Computed values

Q: What does r2SCAN give for W on Hf's site next to Y on Hf's site in monoclinic HfO2 (space group P21/c) (charge +1) (remark: such values missed their lab check)?
A: The initial-state O 1s BE shift vs. pristine bulk (one atom at 3.1 Å from the defect center, lower-valued of 2 distinct environments there) is 0.05 eV, the O 1s BE shift vs. defect-free bulk in the initial-state approximation (single atom 3.1 Å from the defect centre, higher-valued of 2 environments at this distance) is 0.63 eV, the initial-state O 1s core-level binding energy shift relative to the pristine crystal for an atom 3.3 Å from the defect center is 0.86 eV, the initial-state O 1s core-level binding energy shift relative to the pristine crystal for an atom 3.5 Å from the defect center is -0.07 eV, the initial-state O 1s core-level binding energy shift relative to the pristine crystal for an atom 3.7 Å from the defect center is 0.72 eV and the initial-state O 1s core-level binding energy shift relative to the pristine crystal for an atom 3.9 Å from the defect center is -0.08 eV.

Q: What does r2SCAN give for the Nb–H complex (Nb<sub>Zr</sub>–H<sub>i</sub>) in baddeleyite (ZrO<sub>2</sub>) (charge state 0) (remark: such values missed their lab check)?
A: The initial-state O 1s BE shift vs. pristine bulk (one atom at 1.9 Å from the defect center, lower-valued of 2 distinct environments there) is 0.08 eV, the O 1s BE shift vs. defect-free bulk in the initial-state approximation (single atom 1.9 Å from the defect centre, higher-valued of 2 environments at this distance) is 0.24 eV, the initial-state O 1s core-level binding energy shift relative to the pristine crystal for an atom 2.0 Å from the defect center is 0.46 eV, the initial-state O 1s core-level binding energy shift relative to the pristine crystal for an atom 2.1 Å from the defect center is 0.04 eV, the initial-state O 1s core-level binding energy shift relative to the pristine crystal for an atom 2.8 Å from the defect center is 0.09 eV and the initial-state O 1s core-level binding energy shift relative to the pristine crystal for an atom 2.9 Å from the defect center is -0.01 eV.

Q: What does r2SCAN give for the F–vacancy complex (FO–VSi) in hafnon (HfSiO<sub>4</sub>) (charge state -3) (remark: such values missed their lab check)?
A: The initial-state O 1s core-level binding energy shift relative to the pristine crystal for an atom 2.0 Å from the defect center is -2.59 eV, the mean initial-state O 1s binding energy shift of 2 atoms at 2.2 Å from the defect centre, relative to the pristine crystal is -2.75 eV, the mean initial-state O 1s binding energy shift of 2 atoms at 3.0 Å from the defect centre, relative to the pristine crystal is -0.84 eV, the mean initial-state O 1s binding energy shift of 2 atoms at 3.1 Å from the defect centre, relative to the pristine crystal is -0.72 eV, the initial-state O 1s core-level binding energy shift relative to the pristine crystal for an atom 3.2 Å from the defect center is -0.99 eV and the initial-state Si 2p core-level binding energy shift relative to the pristine crystal for an atom 3.3 Å from the defect center is -0.76 eV.

Task: estimate the r2SCAN result for the Hf–N complex (HfAl–NO) in α-Al<sub>2</sub>O<sub>3</sub> (charge state 0) (remark: such values missed their lab check).
Answer: average initial-state O 1s core-level shift (CLS, binding-energy scale) from pristine bulk for 2 atoms in the shell 2.2 Å from the defect center, lower in value of the shell's 2 environments -0.01 eV, O 1s BE shift vs. defect-free bulk in the initial-state approximation (single atom 2.2 Å from the defect centre, higher-valued of 2 environments at this distance) 0.24 eV, initial-state O 1s core-level binding energy shift relative to the pristine crystal for an atom 2.3 Å from the defect center 0.35 eV, initial-state O 1s core-level binding energy shift relative to the pristine crystal for an atom 2.8 Å from the defect center 0.00 eV, initial-state O 1s core-level binding energy shift relative to the pristine crystal for an atom 3.0 Å from the defect center 0.11 eV and initial-state O 1s core-level binding energy shift relative to the pristine crystal for an atom 3.1 Å from the defect center 0.00 eV

Task: estimate the r2SCAN result for the La–Ta complex (LaHf–TaHf) in ordered Hf<sub>0.5</sub>Zr<sub>0.5</sub>O<sub>2</sub> (space group Pc) (polar orthorhombic phase, alternating Hf/Zr (001) layers, charge state -2) (remark: such values missed their lab check; the ground state's spin is unsure).
Answer: initial-state O 1s core-level binding energy shift relative to the pristine crystal for an atom 1.3 Å from the defect center -0.04 eV, initial-state O 1s core-level binding energy shift relative to the pristine crystal for an atom 1.9 Å from the defect center 0.51 eV, initial-state O 1s core-level binding energy shift relative to the pristine crystal for an atom 2.4 Å from the defect center -0.16 eV, initial-state O 1s core-level binding energy shift relative to the pristine crystal for an atom 2.8 Å from the defect center -0.46 eV, initial-state O 1s core-level binding energy shift relative to the pristine crystal for an atom 2.9 Å from the defect center -0.43 eV and initial-state O 1s BE shift vs. pristine bulk (one atom at 3.0 Å from the defect center, lower-valued of 2 distinct environments there) -0.45 eV

Task: estimate the r2SCAN result for Mg-site Pb (PbMg) in MgO (space group Fm-3m) (charge state 0) (remark: such values missed their lab check).
Answer: mean initial-state O 1s binding energy shift of 6 atoms at 2.3 Å from the defect centre, relative to the pristine crystal -0.11 eV

Task: estimate the r2SCAN result for the Al–vacancy complex (AlLa–VO) in hexagonal La<sub>2</sub>O<sub>3</sub> (defect charge 0, O site with CN = 4, host d(O–La) = 2.37–2.45 Å) (remark: such values missed their lab check).
Answer: initial-state O 1s core-level binding energy shift relative to the pristine crystal for an atom 2.2 Å from the defect center 0.21 eV, mean initial-state O 1s binding energy shift of 2 atoms at 2.6 Å from the defect centre, relative to the pristine crystal 0.06 eV, average initial-state O 1s core-level shift (CLS, binding-energy scale) from pristine bulk for 2 atoms in the shell 3.3 Å from the defect center, lower in value of the shell's 2 environments -0.32 eV, average initial-state O 1s core-level shift (CLS, binding-energy scale) from pristine bulk for 2 atoms in the shell 3.3 Å from the defect center, higher in value of the shell's 2 environments 0.10 eV, initial-state O 1s core-level binding energy shift relative to the pristine crystal for an atom 3.8 Å from the defect center 0.12 eV and initial-state O 1s core-level binding energy shift relative to the pristine crystal for an atom 4.4 Å from the defect center -0.31 eV